Calculated properties

crystal & space group & system & functional & remark & energy relative to the ordered Immm structure [meV/atom] \\
\hline
SnGeSi2O8 & Cmmm & - & DFT-PBEsol & - & -3.663 \\
Hf3TiO8 & Pmm2 & - & DFT (LDA) & - & 3.802 \\
Sc$_2$InN$_3$ & C2/m & - & DFT (LDA) & doubtful: it includes the strain energy of another functional's geometry & -3.256 \\
HfNb$_2$CN$_2$ & C2 & - & PET-OMat-S (machine-learned potential) & - & -16.95 \\
Co2NiSi6 & C2/c & - & DFT-r2SCAN & doubtful: it includes the strain energy of another functional's geometry & -0.044 \\
TiV$_3$O$_8$ & Cmmm & - & PW91 & doubtful: it includes the strain energy of another functional's geometry & -1.205 \\
Sn3SiO8 & Immm & Imm2 order & optB86b-vdW & doubtful: it includes the strain energy of another functional's geometry & -0.026 \\
ZrTa2C3 & C2/m & - & DFT (LDA) & doubtful: it includes the strain energy of another functional's geometry & -9.169 \\
Sn3GeO8 & Pmm2 & - & DFT-PBEsol & doubtful: it includes the strain energy of another functional's geometry & 6.853 \\
Hf$_2$TiN$_3$ & C2/m & C2/m ordering & DFT-r2SCAN & doubtful: it includes the strain energy of another functional's geometry & 3.091 \\
Y$_2$InN$_3$ & C2/m & - & rev-vdW-DF2 & doubtful: it includes the strain energy of another functional's geometry & -1.540 \\
Na$_3$F$_2$Cl & Immm & Imm2 ordering & DFT-r2SCAN & - & 0.000 \\